## Ag (elemental silver) (Fm-3m), substitutional In solute on the Ag site at a coherent (111) twin boundary, relative to its site in the bulk
PBEsol on rescaled r2SCAN geometries (VASP) results
remark: not checked against measurements
site energy ΔE in a hexagonal (ABA) stacking environment, 0.0 Å from the central plane of the planar defect: -0.027 eV
site energy at 2.4 Å from the fault center (cubic stacking): -0.013 eV

## rearranged form of bare monoclinic ZrO2(001), after adsorbing 5.6 HCl per nm², reaction HCl(g) → HCl(surface, split or whole), 1.07 nm² cell
RPBE//r2SCAN+rVV10 results
remark: not checked against measurements; a rebuilt layer, which a real surface needn't reach
average ΔE of reaction over the coverage range from zero to the present coverage: -0.75 eV
interval-averaged reaction energy (coverage from 2.8/nm² to the current coverage): -0.31 eV